First-principles data

Task: estimate the DD-RSH-CAM result for K4AuCuP2 (space group C2/m).
Answer: calculated band gap Eg 2.13 eV

Task: estimate the r2SCAN+SOC result for the (001) surface of ScAu4 (space group I4/m) (6.0 Å film).
Answer: surface energy per unit area 1.45 J m⁻²

Q: What does PET-OMat-S (machine-learned potential) give for a germanium-on-indium substitution (site 1 of 6) in Au5Ag4In6 (space group Cm) (1 in every 18 substituted)?
A: The substitution energy is 0.37 eV.

Task: estimate the HISS+SOC result for a (010) surface slab of Nb5Ni (t_film ≈ 13 Å, surface ∥ parent {110}_cubic).
Answer: calculated band gap Eg 0.00 eV

Q: What does optB88-vdW give for Ni7Zn3 (space group C2/m) (remark: doubtful: it includes the strain energy of another functional's geometry)?
A: The formation enthalpy is -0.16 eV per atom.

Task: estimate the HSE06 result for NbPt2(110) (space group I4/mmm) (t_film = 9.6 Å) (remark: doubtful).
Answer: work function 4.89 eV

Q: What does LDA give for P substituting for O (3-fold site) in M-type LuTaO4 (space group C2/c) (1 in 16)?
A: The total magnetic moment per cell is 1 Bohr magnetons and the largest on-site spin moment is 0.276 Bohr magnetons.

Task: estimate the r2SCAN result for TiTaRuAl5 (space group P4/mmm).
Answer: volume per atom 15.3 Å^3/atom

Task: estimate the r2SCAN result for TiGeO4(100) (space group C2/m) (t_film = 4.7 Å).
Answer: surface energy per unit area 1.35 J m⁻²

Q: What does SCAN+rVV10 give for Rh2Ir5Pt (space group C222)?
A: The volume per atom is 13.6 Å^3/atom.

Task: estimate the r2SCAN result for cubic TiAl3(111) (t_film = 6.8 Å).
Answer: surface energy per unit area 1.20 J m⁻²

Task: estimate the r2SCAN+rVV10 result for the (110) surface of TiNbMnRu (space group F-43m) (4.3 Å film) (remark: doubtful).
Answer: N(E) within ~0.2 eV of EF 0.953 states/eV per atom, spin polarization near the Fermi level -20.13 % and largest on-site spin moment 3.698 Bohr magnetons